DFT results

With HSE06 ΔSCF, we obtain for an Al atom (bonded to 3 N at 1.87 to 1.88 Å and 1 S at 2.25 Å; bonded to the added S; 1.7 Å into the Al0.25Ga0.75N from the interface at the N face (000-1) of Al0.25Ga0.75N) at an N dangling bond (backed by three Al) with S in place of the N (charge 0; 0.7 Å into the Al0.25Ga0.75N from the interface at the N face (000-1) of Al0.25Ga0.75N) in a stack of Al2O3 on Al0.25Ga0.75N(0001) (remark: atoms' shifts narrowly missed their lab check; one small model of the interface; the glass has partly ordered; the frozen core made Al's shifts 12% off in test molecules) a core-level Al 2p binding-energy shift (relative to the mean line inside the Al0.25Ga0.75N without the defect) of 0.10 eV.

With PBEsol ΔSCF on r2SCAN geometries, we obtain for an Al atom (bonded to 5 O at 1.79 to 2.04 Å; 4.8 Å into the amorphous Al2O3 from the electrode's outer plane) in a stack of amorphous Al$_2$O$_3$ film between (110)-oriented molybdenum electrodes (remark: atoms' shifts narrowly missed their lab check; one small model of the interface; the stack has a lower, rebuilt form; the shift's zero is unsure by a few tenths of an eV; the frozen core made Al's shifts 12% off in test molecules) a core-level Al 2p binding-energy shift (relative to the mean line 3 to 5.5 Å from the metal in the amorphous Al2O3) of -0.04 eV, an initial-state part of the Al 2p shift (relative to the mean line 3 to 5.5 Å from the metal in the amorphous Al2O3) of 0.00 eV and a final-state (screening) part of the Al 2p shift (relative to the mean line 3 to 5.5 Å from the metal in the amorphous Al2O3) of -0.04 eV.